DFT results

Crystal  Symmetry  Theory  Surface formation energy [J m⁻²]
BaMgH$_3$Br (210) surface  Pnma  r²SCAN  0.33